First-principles data

formula	system	functional	remark	result
borophosphosilicate glass with three B and two P to 14 Si (modelled as Si28B6P4O75)	reaction B-O + H2 → B-H + H-O of one molecule with one B-O bond, at one 1.37 Å bond picked as typical, with the attacked B bonded to 3 O, and the leaving O to 1 B and 1 Si at an angle of 138° to the bond, in the product	r2SCAN+rVV10	the glass is a bond-switching model	distance between the attacked B and the leaving O 2.45 Å; B–H distance (attacked atom to the molecule's attacking atom) 1.20 Å; distance between the attacking H of the molecule and the transferred H 3.15 Å; O···H distance (leaving atom to transferred atom) 0.97 Å
amorphous Si₃₀B₈O₇₂ (borosilicate glass, 4 B : 15 Si)	reaction B-O + HF → B-F + H-O of one molecule with one B-O bond, in the product formed at one bond taken as typical, 1.36 Å long, attacked B 3-fold coordinated by O, leaving O attached to 1 B and 1 Si at 143° from the bond	r2SCAN+rVV10	the glass is a bond-switching model	distance between the attacked B and the leaving O 2.18 Å; internuclear distance r between the attacked boron and the fluorine of the attacking molecule 1.36 Å; distance between the F of the molecule and the transferred H 2.56 Å; O···H distance (leaving atom to transferred atom) 0.97 Å